DFT results

Calculations on substitutional germanium on the aluminum site next to substitutional titanium on the aluminum site (Ge(Al)–Ti(Al)) in 2H-aluminium nitride (charge +1, spin 1/2, about Cs symmetry, nucleus: Ti with 4 N at 1.95 to 2.11 Å, part of the defect and with the most spin) with r2SCAN on HSE06 geometries (remark: transition-metal guests' couplings missed their lab check; the orbital term is left out, and may be large; in a test radical the isotropic part was over 25% off the all-electron value) yield a dipolar hyperfine constant T for ⁴⁷Ti (A∥ = a_iso + 2T) of 14.2 MHz.